We ran r2SCAN meta-GGA on an added Rh atom in a-Ta39Al14N47 (relaxed from the largest voids, mean over sites) (remark: this method missed its lab check; a learned potential made the glass; a lower path may be missing; single hops understate the barrier to diffusion) and found that its minimum single-hop barrier is 1.42 eV and its transition-state solution energy for the easiest hop, relative to bulk rhodium is 2.11 eV. When an extra Al atom in amorphous Ru80P20 (relaxed from the largest voids, mean over sites) is calculated with PBEsol on r²SCAN geometries (remark: the same calculation in r2SCAN missed its lab check; a learned potential made the glass; other atoms move most in some hops; single hops understate the barrier to diffusion), the minimum single-hop barrier is 1.30 eV. When an added Ru atom in a-Ti42Si8N50 (relaxed from the largest voids, mean over sites) is calculated with PBEsol on r²SCAN geometries (remark: the same calculation in r2SCAN missed its lab check; a learned potential made the glass; some hops end in hardly any well; single hops understate the barrier to diffusion), the minimum single-hop barrier is 0.98 eV and the transition-state solution energy for the easiest hop, relative to bulk ruthenium is 1.45 eV. When an extra Sn atom in amorphous Ti37Al27C36 (relaxed from the largest voids, mean over sites) is calculated with RPBE on r²SCAN geometries (remark: the same calculation in r2SCAN missed its lab check; a learned potential made the glass; other atoms move most in some hops; some hops don't start from their lowest state; single hops understate the barrier to diffusion), the minimum single-hop barrier is 1.15 eV and the transition-state solution energy for the easiest hop, relative to bulk tin is 2.52 eV. We ran PBEsol on r²SCAN geometries on an extra Mo atom in amorphous Ir45Ta55 (relaxed from the largest voids, mean over sites) (remark: the same calculation in r2SCAN missed its lab check; a learned potential made the glass; single hops understate the barrier to diffusion) and found that its minimum single-hop barrier is 1.62 eV. We ran RPBE on r²SCAN geometries on an added Sn atom in a-Cu50Ta50 (relaxed from the largest voids, mean over sites) (remark: the same calculation in r2SCAN missed its lab check; a learned potential made the glass; other atoms move most in some hops; single hops understate the barrier to diffusion) and found that its minimum single-hop barrier is 1.07 eV. We ran r2SCAN meta-GGA on an added Ge atom in a-Ti37Al27C36 (relaxed from the largest voids, mean over sites) (remark: this method missed its lab check; a learned potential made the glass; other atoms move most in some hops; single hops understate the barrier to diffusion) and found that its minimum single-hop barrier is 0.99 eV and its transition-state solution energy for the easiest hop, relative to bulk germanium is 1.48 eV. We ran PBEsol on r²SCAN geometries on an extra Ta atom in amorphous Ta4N (relaxed from the largest voids, mean over sites) (remark: the same calculation in r2SCAN missed its lab check; a learned potential made the glass; other atoms move most in some hops; single hops understate the barrier to diffusion) and found that its minimum single-hop barrier is 2.31 eV and its transition-state solution energy for the easiest hop, relative to bulk tantalum is 2.45 eV. We ran r2SCAN meta-GGA on an added Pt atom in a-Ti42C17N41 (relaxed from the largest voids, mean over sites) (remark: this method missed its lab check; a learned potential made the glass; the glass settled further at some sites; some hops end in hardly any well; single hops understate the barrier to diffusion) and found that its minimum single-hop barrier is 1.03 eV and its transition-state solution energy for the easiest hop, relative to bulk platinum is 1.44 eV. We ran RPBE on r²SCAN geometries on an added Ge atom in a-Ta2N (relaxed from the largest voids, mean over sites) (remark: the same calculation in r2SCAN missed its lab check; a learned potential made the glass; the glass settled further at some sites; other atoms move most in some hops; single hops understate the barrier to diffusion) and found that its minimum single-hop barrier is 2.13 eV and its transition-state solution energy for the easiest hop, relative to bulk germanium is 1.91 eV. When an extra Ag atom in amorphous Ta50N32O18 (relaxed from the largest voids, mean over sites) is calculated with PBEsol on r²SCAN geometries (remark: the same calculation in r2SCAN missed its lab check; a learned potential made the glass; other atoms move most in some hops; the glass settled further at some sites; single hops understate the barrier to diffusion), the minimum single-hop barrier is 0.91 eV and the transition-state solution energy for the easiest hop, relative to bulk silver is 2.82 eV. When an added K atom in a-Ti37Al27C36 (relaxed from the largest voids, mean over sites) is calculated with RPBE on r²SCAN geometries (remark: the same calculation in r2SCAN missed its lab check; a learned potential made the glass; the glass settled further at some sites; other atoms move most in some hops; some hops end in hardly any well; single hops understate the barrier to diffusion), the minimum single-hop barrier is 1.41 eV and the transition-state solution energy for the easiest hop, relative to bulk potassium is 4.50 eV. When an added Cu atom in a-WSi2 (relaxed from the largest voids, mean over sites) is calculated with r2SCAN meta-GGA (remark: this method missed its lab check; a learned potential made the glass; other atoms move most in some hops; some hops don't start from their lowest state; single hops understate the barrier to diffusion), the minimum single-hop barrier is 0.74 eV and the transition-state solution energy for the easiest hop, relative to bulk copper is 0.77 eV. When an added Pt atom in a-TaN (relaxed from the largest voids, mean over sites) is calculated with RPBE on r²SCAN geometries (remark: the same calculation in r2SCAN missed its lab check; a learned potential made the glass; other atoms move most in some hops; single hops understate the barrier to diffusion), the minimum single-hop barrier is 1.81 eV and the transition-state solution energy for the easiest hop, relative to bulk platinum is 2.46 eV. We ran r2SCAN meta-GGA on an added Ir atom in a-W50Si20N30 (relaxed from the largest voids, mean over sites) (remark: this method missed its lab check; a learned potential made the glass; single hops understate the barrier to diffusion) and found that its minimum single-hop barrier is 1.40 eV and its transition-state solution energy for the easiest hop, relative to bulk iridium is 1.79 eV. When an extra Mg atom in amorphous Ti42Si8N50 (relaxed from the largest voids, mean over sites) is calculated with PBEsol on r²SCAN geometries (remark: the same calculation in r2SCAN missed its lab check; a learned potential made the glass; single hops understate the barrier to diffusion), the minimum single-hop barrier is 1.41 eV and the transition-state solution energy for the easiest hop, relative to bulk magnesium is 0.64 eV. We ran r2SCAN meta-GGA on an extra Rh atom in amorphous Ru37Ta37N26 (relaxed from the largest voids, mean over sites) (remark: this method missed its lab check; a learned potential made the glass; some hops end in hardly any well; single hops understate the barrier to diffusion) and found that its minimum single-hop barrier is 1.39 eV and its transition-state solution energy for the easiest hop, relative to bulk rhodium is 2.16 eV. When an added Ta atom in a-TaC (relaxed from the largest voids, mean over sites) is calculated with PBEsol on r²SCAN geometries (remark: the same calculation in r2SCAN missed its lab check; a learned potential made the glass; the glass settled further at some sites; some hops don't start from their lowest state; single hops understate the barrier to diffusion), the minimum single-hop barrier is 1.79 eV and the transition-state solution energy for the easiest hop, relative to bulk tantalum is 0.42 eV. We ran r2SCAN meta-GGA on an added Mg atom in a-Ti42C17N41 (relaxed from the largest voids, mean over sites) (remark: this method missed its lab check; a learned potential made the glass; single hops understate the barrier to diffusion) and found that its minimum single-hop barrier is 0.90 eV and its transition-state solution energy for the easiest hop, relative to bulk magnesium is 0.12 eV. When an added Rh atom in a-Ru50Ta50 (relaxed from the largest voids, mean over sites) is calculated with r2SCAN meta-GGA (remark: this method missed its lab check; a learned potential made the glass; other atoms move most in some hops; single hops understate the barrier to diffusion), the minimum single-hop barrier is 1.01 eV. When an added Si atom in a-Cu50Ta50 (relaxed from the largest voids, mean over sites) is calculated with PBEsol on r²SCAN geometries (remark: the same calculation in r2SCAN missed its lab check; a learned potential made the glass; other atoms move most in some hops; single hops understate the barrier to diffusion), the minimum single-hop barrier is 0.81 eV. When an added Mo atom in a-TaB2 (relaxed from the largest voids, mean over sites) is calculated with r2SCAN meta-GGA (remark: this method missed its lab check; a learned potential made the glass; other atoms move most in some hops; single hops understate the barrier to diffusion), the minimum single-hop barrier is 2.68 eV and the transition-state solution energy for the easiest hop, relative to bulk molybdenum is 3.13 eV. When an added Au atom in a-Cu50Ta50 (relaxed from the largest voids, mean over sites) is calculated with r2SCAN meta-GGA (remark: this method missed its lab check; a learned potential made the glass; single hops understate the barrier to diffusion), the minimum single-hop barrier is 1.38 eV. We ran r2SCAN meta-GGA on an added Mo atom in a-W50Si20N30 (relaxed from the largest voids, mean over sites) (remark: this method missed its lab check; a learned potential made the glass; the glass settled further at some sites; some hops end in hardly any well; single hops understate the barrier to diffusion) and found that its minimum single-hop barrier is 1.52 eV and its transition-state solution energy for the easiest hop, relative to bulk molybdenum is 1.90 eV. When an added Nb atom in a-W2N (relaxed from the largest voids, mean over sites) is calculated with PBEsol on r²SCAN geometries (remark: the same calculation in r2SCAN missed its lab check; a learned potential made the glass; other atoms move most in some hops; the glass settled further at some sites; single hops understate the barrier to diffusion), the minimum single-hop barrier is 1.68 eV and the transition-state solution energy for the easiest hop, relative to bulk niobium is 0.81 eV. We ran PBEsol on r²SCAN geometries on an added Ir atom in a-Ta4N5 (relaxed from the largest voids, mean over sites) (remark: the same calculation in r2SCAN missed its lab check; a learned potential made the glass; the glass settled further at some sites; single hops understate the barrier to diffusion) and found that its minimum single-hop barrier is 1.38 eV and its transition-state solution energy for the easiest hop, relative to bulk iridium is 2.13 eV. We ran r2SCAN meta-GGA on an added K atom in a-TaN (relaxed from the largest voids, mean over sites) (remark: this method missed its lab check; a learned potential made the glass; the glass settled further at some sites; other atoms move most in some hops; single hops understate the barrier to diffusion) and found that its minimum single-hop barrier is 2.72 eV and its transition-state solution energy for the easiest hop, relative to bulk potassium is 4.97 eV. We ran RPBE on r²SCAN geometries on an added Mg atom in a-Ta2N (relaxed from the largest voids, mean over sites) (remark: the same calculation in r2SCAN missed its lab check; a learned potential made the glass; the glass settled further at some sites; single hops understate the barrier to diffusion) and found that its minimum single-hop barrier is 1.99 eV and its transition-state solution energy for the easiest hop, relative to bulk magnesium is 2.73 eV. We ran RPBE on r²SCAN geometries on an added Ta atom in a-Ti42Si8N50 (relaxed from the largest voids, mean over sites) (remark: the same calculation in r2SCAN missed its lab check; a learned potential made the glass; single hops understate the barrier to diffusion) and found that its minimum single-hop barrier is 1.74 eV and its transition-state solution energy for the easiest hop, relative to bulk tantalum is 1.75 eV. When an added Ag atom in a-MoN (relaxed from the largest voids, mean over sites) is calculated with RPBE on r²SCAN geometries (remark: the same calculation in r2SCAN missed its lab check; a learned potential made the glass; other atoms move most in some hops; single hops understate the barrier to diffusion), the minimum single-hop barrier is 0.92 eV and the transition-state solution energy for the easiest hop, relative to bulk silver is 3.24 eV. We ran r2SCAN meta-GGA on an added Mo atom in a-W36Si14N50 (relaxed from the largest voids, mean over sites) (remark: this method missed its lab check; a learned potential made the glass; the electronic state varies in some hops; the glass settled further at some sites; single hops understate the barrier to diffusion) and found that its minimum single-hop barrier is 1.44 eV and its transition-state solution energy for the easiest hop, relative to bulk molybdenum is 1.76 eV. When an added Au atom in a-TaN (relaxed from the largest voids, mean over sites) is calculated with r2SCAN meta-GGA (remark: this method missed its lab check; a learned potential made the glass; a lower path may be missing; single hops understate the barrier to diffusion), the minimum single-hop barrier is 3.05 eV and the transition-state solution energy for the easiest hop, relative to bulk gold is 3.90 eV.